ScYSi2 (Amm2)
functional: DFT (r2SCAN)
real part of the dielectric constant at a wavelength of 633 nm: 6.9
absorptive part ε_2 of the complex permittivity for 633 nm light: 14

ZnRh2Nb (Pmmn)
functional: DFT (r2SCAN)
real part of the dielectric constant at a wavelength of 633 nm: 8.3
absorptive part ε_2 of the complex permittivity for 633 nm light: 30

Mg3Pd2Zn9 (Immm)
functional: DFT (r2SCAN)
real part of the dielectric constant at a wavelength of 633 nm: -19
absorptive part ε_2 of the complex permittivity for 633 nm light: 20

AuPd4Nb5 (P4/mmm)
functional: DFT (r2SCAN)
real part of the dielectric constant at a wavelength of 633 nm: -15
absorptive part ε_2 of the complex permittivity for 633 nm light: 21

Cr4NbSc (F-43m)
functional: DFT (r2SCAN)
real part of the dielectric constant at a wavelength of 633 nm: 1.3
absorptive part ε_2 of the complex permittivity for 633 nm light: 34

Bi2AuPd (P-3m1)
functional: DFT (r2SCAN)
real part of the dielectric constant at a wavelength of 633 nm: -14
absorptive part ε_2 of the complex permittivity for 633 nm light: 18

Pd4Pt5Cu (P4/mmm)
functional: DFT (r2SCAN)
real part of the dielectric constant at a wavelength of 633 nm: -21
absorptive part ε_2 of the complex permittivity for 633 nm light: 20

Pt6Zn5Ge (Immm)
functional: DFT (r2SCAN)
real part of the dielectric constant at a wavelength of 633 nm: -6.5
absorptive part ε_2 of the complex permittivity for 633 nm light: 10

RhDy2Si3 (P63/mmc)
functional: DFT (r2SCAN)
real part of the dielectric constant at a wavelength of 633 nm: 2.7
absorptive part ε_2 of the complex permittivity for 633 nm light: 23

Ga4IrRhY2 (Amm2)
functional: DFT (r2SCAN)
real part of the dielectric constant at a wavelength of 633 nm: -1.0
absorptive part ε_2 of the complex permittivity for 633 nm light: 18

MoCrNiRh (Pmmm)
functional: DFT (r2SCAN)
real part of the dielectric constant at a wavelength of 633 nm: 1.6
absorptive part ε_2 of the complex permittivity for 633 nm light: 46

ordered YAs0.2P0.8 (Immm)
functional: DFT (r2SCAN)
real part of the dielectric constant at a wavelength of 633 nm: 7.9
absorptive part ε_2 of the complex permittivity for 633 nm light: 10

La2Pt2Bi (P4/mbm)
functional: r²SCAN+rVV10
real part of the dielectric constant at a wavelength of 633 nm: -1.2
absorptive part ε_2 of the complex permittivity for 633 nm light: 15

Mg6IrPd2 (P-3m1)
functional: DFT (r2SCAN)
real part of the dielectric constant at a wavelength of 633 nm: -9.9
absorptive part ε_2 of the complex permittivity for 633 nm light: 16

CoMnGe (P4/nmm)
functional: DFT (r2SCAN)
real part of the dielectric constant at a wavelength of 633 nm: 0.85
absorptive part ε_2 of the complex permittivity for 633 nm light: 26

SnAlMg6 (Amm2)
functional: DFT (r2SCAN)
real part of the dielectric constant at a wavelength of 633 nm: -34
absorptive part ε_2 of the complex permittivity for 633 nm light: 20

AuTiHf2N (P4/mmm)
functional: DFT (r2SCAN)
real part of the dielectric constant at a wavelength of 633 nm: 3.7
absorptive part ε_2 of the complex permittivity for 633 nm light: 20

Yb2EuSbBr3 (P4/mmm)
functional: r²SCAN+rVV10
real part of the dielectric constant at a wavelength of 633 nm: 5.9
absorptive part ε_2 of the complex permittivity for 633 nm light: 2.3

BiNbTi2 (P4/mmm)
functional: DFT (r2SCAN)
real part of the dielectric constant at a wavelength of 633 nm: -1.9
absorptive part ε_2 of the complex permittivity for 633 nm light: 27

Pt2Pd3Mg (P21/m)
functional: DFT (r2SCAN)
real part of the dielectric constant at a wavelength of 633 nm: -13
absorptive part ε_2 of the complex permittivity for 633 nm light: 17

Y4C2SbS (P-6m2)
functional: DFT (r2SCAN)
real part of the dielectric constant at a wavelength of 633 nm: 4.5
absorptive part ε_2 of the complex permittivity for 633 nm light: 8.5

AgPtRh (P4/nmm)
functional: DFT (r2SCAN)
real part of the dielectric constant at a wavelength of 633 nm: -20
absorptive part ε_2 of the complex permittivity for 633 nm light: 25

Ru3W (I4/mmm)
functional: DFT (r2SCAN)
real part of the dielectric constant at a wavelength of 633 nm: -12
absorptive part ε_2 of the complex permittivity for 633 nm light: 41

NiLa2N (Cmcm)
functional: DFT (r2SCAN)
real part of the dielectric constant at a wavelength of 633 nm: 2.2
absorptive part ε_2 of the complex permittivity for 633 nm light: 15